DFT results

Ti4IrAu3 (P4/mmm) / SCAN (remark: doubtful: it includes the strain energy of another functional's geometry) / formation energy from the elements: -0.66 eV atom⁻¹